DFT results

According to r2SCAN+rVV10, the reaction Br* + H* → HBr(g) (recombinative desorption) at the two atoms of one dimer (Si-Br and Si-H) on 2×1-reconstructed Si(001), otherwise H-terminated (2.36 nm² supercell) (remark: this method missed its lab check on barriers; a lower path may exist) has an activation energy barrier (Ea) of 3.01 eV, a backward barrier from the adsorbed products of 0.22 eV and a maximum uphill energy along the full pathway through desorption, from any state to any later one of 3.15 eV.
At the RPBE//r2SCAN+rVV10 level, the etch step *RuO + *Cl → RuOCl(g) (the Ru is an adatom, and takes Cl from the terrace) on Ru(0001) with 4.0 Cl per nm² on its terrace (1.01 nm² cell) (remark: not checked against measurements; a higher saddle may lie on the way) shows a forward activation energy of 0.41 eV.
According to r2SCAN+rVV10, the etch step CF4(g) → CF3 (on 1 Cu) + F (on 2 Cu) (CF4 breaking its C-F bond) on clean Cu(100) (1.01 nm² supercell) (remark: not checked against measurements) has an intrinsic activation energy (relative to the adsorbed reactant) of 1.67 eV, an energy of the TS referenced to the separated reactants of 1.45 eV, a transition-state energy relative to the final state, ETS − EFS of 1.97 eV and an effective barrier, defined as the largest rise from any state to a later state of 1.67 eV.
At the HSE06-D3(BJ)//r2SCAN+rVV10 level, the reaction SiMe3(NMe2) → SiMe3* + NMe2* (opening one of the surface's Si-O bonds; SiMe3(NMe2) = (dimethylamino)trimethylsilane) on amorphous SiO2 dried to 1.4 free OH per nm², with strained Si atoms exposed (surface cell area 1.45 nm²) (remark: r2SCAN+rVV10 missed its lab check on barriers; a lower path may exist; an unconfirmed saddle; one patch of a glass that a learned potential made; the slab has a lower form) shows an Ea from the adsorbed state of 0.88 eV and a transition-state energy referenced to the reactants at infinite separation of -0.98 eV.
At the HSE06-D3(BJ)//r2SCAN+rVV10 with a ωB97M-V cluster correction level, the reaction Cl* + H* → HCl(g) (recombinative desorption) at neighbouring atoms of two dimers in one row (Si-Cl and Si-H) on strained Si0.5Ge0.5(001)-(2×1):H, lattice-matched in plane to Si (−2.0%), with the reaction site excluded from the H coverage (2.36 nm² supercell) (remark: r2SCAN+rVV10 missed its lab check on barriers; a lower path may exist; one random arrangement of the alloy; the saddle may be that of another motion) shows an activation energy barrier (Ea) of 3.34 eV.
At the r2SCAN+rVV10 level, the reaction SiH2Cl* → SiH2* + Cl* (decomposition of an adsorbed fragment; the group's Cl moves to a surface Ge atom that is three or more bonds from its site, and its Si atom bonds to a surface Ge atom that is two bonds from its site) at the two atoms of one dimer (Ge-SiH2Cl and Ge-Cl) on otherwise clean Ge(001)-(2×1) surface (2.56 nm² supercell) (remark: this method missed its lab check on barriers; a higher saddle may lie on the way; a state with two lone dangling bonds may have a lower, spin-polarized form; other bonds change too) shows an activation energy barrier (Ea) of 1.35 eV and a reverse barrier height Eb,rev of 0.90 eV.
At the r2SCAN+rVV10 level, the etch step (*N)2(*NH)Si(CH3) + HF(g) → (*N)2SiF(CH3)···*NH2 (HF adding across the Si-N back bond (to *NH)) on β-Si3N4(0001) with 6.0 NH2 and 6.0 NH per nm² (1.50 nm² cell) (remark: this method missed its lab check on barriers; a higher saddle may lie on the way) shows an energy barrier from the adsorbed reactants to the transition state of 1.39 eV, a ΔE‡ measured from the separated reactants of 0.61 eV and a back-reaction barrier of 0.17 eV.
At the HSE06-D3(BJ)//r2SCAN+rVV10 level, the ligand transfer F* + HCOOH → HCOO* + HF, which hands HCOO to a top Hf atom (originally bonded to 5 F and 3 O) on fluorinated m-HfO2(-111) with 18.3 F/nm² (1.31 nm² supercell) (remark: r2SCAN+rVV10 missed its lab check on barriers; the saddle may be that of another motion; the starting site has a lower form; the surface is metastable, as it has a lower form) shows an intrinsic activation energy (relative to the adsorbed reactant) of 1.44 eV, an energy of the TS referenced to the separated reactants of 0.19 eV and a backward barrier from the adsorbed product state of 0.07 eV.
According to rev-vdW-DF2//r2SCAN+rVV10, the reaction SiMe2(nBu)(NMe2) → SiMe2(nBu)* + NMe2* (SiMe2(nBu)(NMe2) = butyl(dimethylamino)dimethylsilane) on clean Mo(110) (surface cell area 1.12 nm²) (remark: r2SCAN+rVV10 missed its lab check on barriers; crowded by its periodic images) has an Ea from the adsorbed state of 0.52 eV and a transition-state energy referenced to the reactants at infinite separation of -0.88 eV.
According to ωB97M-V//r2SCAN+rVV10, the reaction O-H* + RuCpEt(CO)2 → O-RuEt(CO)2* + CpH (RuCpEt(CO)2 = dicarbonyl(cyclopentadienyl)(ethyl)ruthenium) on amorphous TiO2 surface bearing 4.1 OH groups per nm² (surface cell area 1.46 nm²) (remark: r2SCAN+rVV10 missed its lab check on barriers; a higher saddle may lie on the way; one patch of a glass that a learned potential made) has an Ea from the adsorbed state of 1.78 eV and a transition-state energy referenced to the reactants at infinite separation of 0.75 eV.
According to optB88-vdW//r2SCAN+rVV10, the reaction Ru(tmm)(CO)3 → Ru(tmm)(CO)2* + CO (Ru(tmm)(CO)3 = tricarbonyl(trimethylenemethane)ruthenium) on amorphous Al2O3 bearing 7.2 fluorine atoms per square nanometer (surface cell area 1.11 nm²) (remark: r2SCAN+rVV10 missed its lab check on barriers; one patch of a glass that a learned potential made; the slab has a lower form) has an Ea from the adsorbed state of 1.59 eV and a transition-state energy referenced to the reactants at infinite separation of 0.38 eV.
At the rev-vdW-DF2//r2SCAN+rVV10 level, the reaction MoCl5 → MoCl4* + Cl* at a full inhibitor layer of acetic acid (bound by AcOH → C2H3O2* + ½ H2; 7.4 per nm²) on bare W(110) (1.48 nm² cell) (remark: not checked against measurements; from a constrained structure, not a true saddle; the adsorbed precursor is ionized, so this holds only at about one per cell; the inhibitors move aside, over an unknown barrier) shows an Ea from the adsorbed state of 4.24 eV.